Simulation summary

According to DFT-HSE06, Mg substituting for In in LaNiIn (space group P31m) (1 in 9) has an energy of substitution of 0.70 eV.
At the MACE-MPA-0 (machine-learned potential) level, rhombohedral YLaO2 (space group R-3m, No. 166) shows an incompressibility of 102 GPa.
At the DFT-r2SCAN level, the point defect Al_Zn (9-fold site) in hexagonal Sn2Zn3Pt2 (space group P63/mmc, No. 194) (substitution level 1/18) shows a mean density of states in a window of roughly ±0.4 eV centred on EF of 0.247 states/eV per atom.
At the DFT-PBEsol level, Fe substituting for Ir in Ba2Ir3O9 (space group I23) (1 in 6) shows a mean density of states in a window of roughly ±0.4 eV centred on EF of 0.582 states/eV per atom, a spin polarization P close to the Fermi level of -4.16 %, a total magnetic moment per cell of 2.47 μB and a highest spin magnetic moment among all atomic sites of 1.948 μB.